compound; symmetry; case; method; remark; result; lab value
monoclinic Sc₂Nb₃C₄; #12; -; GGA-PBEsol; -; density of states within about 0.4 eV of the Fermi level 0.347 states/eV per atom; -
CoPt₃; -; (111) surface slab, ~11 Å thick, outermost Co replaced by Zn; LDA; -; calculated band gap 0.0 eV; -
orthorhombic BaMg₅Al₂; #71; -; r²SCAN; -; "lattice constant a 4.575 Å; lattice constant b 8.316 Å; lattice constant c 11.04 Å"; -
tetragonal Sc₃Ru₂Ir; #123; -; GGA-PBEsol; without LO-TO splitting; highest zone-center phonon frequency 309 cm⁻¹; -
Li4UO5; I4/m; (110) surface, 4.7 Å film; PBEsol+SOC; -; ionization potential 4.9 eV; -
hexagonal IrPd₅; #187; (112̄0) facet, 4.1 Å thick; LDA; -; density of states within about 0.2 eV of the Fermi level 1.861 states/eV per atom; -
InAl5As5Sb; Pm; Se substituting for As (site 2 of 5), 1 in 20; HSE; -; "calculated widest gap near the Fermi level 1.415 eV; calculated gap between filled and empty levels 0.000 eV"; -
triclinic Al₃Ga₃P₅As; #1; -; GFN1-xTB (tight binding); -; volume 22 Å³ per atom; -
tetragonal NiZrP₂; #129; (100) facet, 3.6 Å thick; r²SCAN; -; work function 4.5 eV; -
Zr4RhGe; I422; Sn substituting for Ge, 1 in 4; GGA-PBEsol; -; substitution energy 1.1 eV; -
AuAl; P4/nmm; (001) surface, 21.0 Å film; r²SCAN+D4; -; work function 4.2 eV; -
orthorhombic RbKPtTe₂; #44; (100) facet, 10.0 Å thick; r²SCAN+rVV10; -; calculated band gap 0.0 eV; -
Ca₃PtAl₃Sn₂; -; (101̄0) surface slab, approximately 12 Å thick, indexed in the unit cell of the ordered structure; r²SCAN; -; density of states within about 0.2 eV of the Fermi level 0.447 states/eV per atom; -
Co2GeSi; R3; neutral Co vacancy (site 3 of 4), 32-atom cell, from the pure elements; r²SCAN; doubtful: the cells may be in different spin or electronic states, so their differences needn't come from the stated change; formation energy 0.9 eV; -
hexagonal Ru₂Co₃Cu₅; #187; -; HSEsol; -; "density of states within about 0.4 eV of the Fermi level 0.381 states/eV per atom; spin polarisation near the Fermi level -20.00 %; largest spin moment on one atom 2.302 μB"; -
Pt3S2Se2Te2; Cm; neutral S interstitial, 36-atom cell; optB88-vdW; -; density of states within about 0.4 eV of the Fermi level 0.261 states/eV per atom; -
Co3Al; P-6m2; (11-20) surface, 5.1 Å film; EAM (force field); -; surface energy 1.9 J/m²; -
scheelite scandium orthovanadate; -; (001) facet, 13.2 Å thick; vdW-DF-cx; doubtful: it includes the strain energy of another functional's geometry; surface energy 0.8 J/m²; -
tetragonal Mg₄NiCu; #124; -; MACE-MPA-0 (machine-learned potential); -; "elastic constant C44 26.17 GPa; Poisson's ratio (Hill average) 0.319; longitudinal speed of sound in a polycrystal 4.941 km/s; transverse speed of sound in a polycrystal 2.546 km/s; elastic Debye temperature 324.8 K"; -
MnFe2; Fmmm; (001) surface, 6.0 Å film; GGA-PBEsol; -; work function 5.0 eV; -
cubic VIrAl₂; #225; (110) facet, 4.3 Å thick; HLE17; doubtful; work function 5.1 eV; -
rhombohedral MgLaPd₄In₂; #166; Pb dopant on a Mg site (PbMg), substitution level 1/4; GGA-PBEsol; -; density of states within about 0.4 eV of the Fermi level 0.507 states/eV per atom; -
B2 VRu; -; Zn dopant on a vanadium site (Zn_V), substitution level 1/16; WC; doubtful: it includes the strain energy of another functional's geometry; substitution energy -0.9 eV; -
Ca2GaBi4; I4/mmm; neutral Bi-on-Ca antisite, 28-atom cell, from the pure elements; GGA-PBEsol; -; formation energy 2.4 eV; -
Chevrel-phase Mo₃Te₄; -; Cu dopant on a Mo site (CuMo), substitution level 1/12; HSE; doubtful: the cell isn't fully relaxed; substitution energy 1.2 eV; -
tetragonal ordered MgS₀.₅Se₀.₅; #122; (110) facet, 10.2 Å thick; GGA-PBEsol; -; electron affinity 3.4 eV; -
RaCd2As2; P-3m1; -; TM; -; calculated smallest direct gap 0.193 eV; -
trigonal In₄GaAlSb₆; #156; neutral Sb vacancy (VSb) (site 4 of 6), 36-atom supercell; r²SCAN; -; "mean outward shift of the defect site's first shell of neighbours -0.712 Å; largest shift of a host atom 2.829 Å"; -
tetragonal K₄InBr₅; #87; (001) facet, 9.8 Å thick; GGA-PBEsol; -; electron affinity 1.8 eV; -
trigonal Te (tellurium); #152; (0001) facet, 6.0 Å thick; HSE; -; electron affinity 5.5 eV; Te (P3121): electron affinity 4.6 eV
monoclinic ordered W₀.₆Mo₀.₄S₁.₂Se₀.₈; #8; -; r²SCAN+D3(BJ); -; "lattice constant a 12.80 Å; lattice constant b 3.224 Å; lattice constant c 14.53 Å; density 7.298 g/cm³; mean distance to the nearest neighbour 2.431 Å; β of the conventional cell 108.3 °"; -
CdZn7S7Se; Pm; neutral S vacancy (site 1 of 7), 32-atom cell, from the pure elements; HSE; -; formation energy 4.1 eV; -